First-principles data

* Sc₄AgGaAl₂(0001) surface (No. 166), top layer Ag, then Sc and, on the other side, top layer Sc, then Al: r²SCAN average surface energy 1.38 J/m^2, azimuthally averaged mean surface stress (tensile > 0) 0.4 N/m
* BaIrSbO6 (P312), (10-10) surface, ending in Sb over 2 O and, on the other side, ending in BaO2 over Ir: r²SCAN average surface energy 1.01 J/m^2, depth of empty surface states below the conduction band minimum 0.19 eV, azimuthally averaged mean surface stress (tensile > 0) 0.4 N/m
* Fe15Ge (Cmmm), (110) surface, ending in Fe3Ge over 4 Fe and, on the other side, ending in 4 Fe over 4 Fe and 4 Fe: r²SCAN average surface energy 2.40 J/m^2, azimuthally averaged mean surface stress (tensile > 0) 2.2 N/m
* Sc₂PtZn(100) surface (No. 225), top layer 2 Sc, then PtZn and, on the other side, top layer PtZn, then 2 Sc: r²SCAN average surface energy 1.70 J/m^2, azimuthally averaged mean surface stress (tensile > 0) 1.2 N/m
* NiRh₄Al₃(101) surface (No. 123), top layer 2 Rh, then 2 Al and, on the other side, top layer NiAl, then 2 Rh: r²SCAN average surface energy 2.65 J/m^2, azimuthally averaged mean surface stress (tensile > 0) 2.1 N/m
* Sr₂MgAu₄Al₃(100) surface (No. 115), top layer SrMgAu₂Al, then SrAu₂Al₂ and, on the other side, top layer SrAu₂Al₂, then SrMgAu₂Al: r²SCAN average surface energy 0.92 J/m^2, azimuthally averaged mean surface stress (tensile > 0) 0.4 N/m
* Mn5Sn7 (I4mm), (101) surface, ending in 2 Sn over Sn and, on the other side, ending in Mn over Sn: r²SCAN average surface energy 0.73 J/m^2, azimuthally averaged mean surface stress (tensile > 0) 0.9 N/m
* La₂Te(101) surface (No. 139), top layer Te, then La and, on the other side, top layer La, then La and La: r2SCAN+rVV10 average surface energy 0.93 J/m^2, azimuthally averaged mean surface stress (tensile > 0) 1.1 N/m